Simulation summary

| formula | space group | functional | result |
|---|---|---|---|
| LaMg2Sb2 | I4/mmm | r²SCAN+rVV10 | resistivity–mean free path product along the worst axis 48.7 ×10⁻¹⁶ Ω m² |
| MgRh4In3 | I4/mmm | r2SCAN | resistivity–mean free path product along the worst axis 24.7 ×10⁻¹⁶ Ω m² |
| ZrV8W3 | P3m1 | r2SCAN | resistivity–mean free path product along the worst axis 33.6 ×10⁻¹⁶ Ω m² |
| Ta6Si5 | Ibam | r2SCAN | resistivity–mean free path product along the worst axis 33.4 ×10⁻¹⁶ Ω m² |
| Hf2MnRu | P4/mmm | r2SCAN | resistivity–mean free path product along the worst axis 11.9 ×10⁻¹⁶ Ω m²; spin polarisation of the current 9 % |
| ordered Sr0.5Ca0.5Ge2 | Immm | r2SCAN | resistivity–mean free path product along the worst axis 29.1 ×10⁻¹⁶ Ω m² |
| Y166 | P6/mmm | r2SCAN | resistivity–mean free path product along the worst axis 25.2 ×10⁻¹⁶ Ω m²; spin polarisation of the current 43 % |
| Ba8As5Se | I-4 | r²SCAN+rVV10 | resistivity–mean free path product along the worst axis 61.9 ×10⁻¹⁶ Ω m² |
| Sr2PdZn4Ga3 | P-4m2 | r2SCAN | resistivity–mean free path product along the worst axis 31.1 ×10⁻¹⁶ Ω m² |
| Y2MgSn2 | Immm | r2SCAN | resistivity–mean free path product along the worst axis 41.1 ×10⁻¹⁶ Ω m²; spin polarisation of the current -3 % |
| MnNi5Pt2 | Pbam | r2SCAN | resistivity–mean free path product along the worst axis 12.0 ×10⁻¹⁶ Ω m²; spin polarisation of the current 65 % |
| ZrNi3Zn2 | P-3m1 | r2SCAN | resistivity–mean free path product along the worst axis 26.0 ×10⁻¹⁶ Ω m²; spin polarisation of the current -4 % |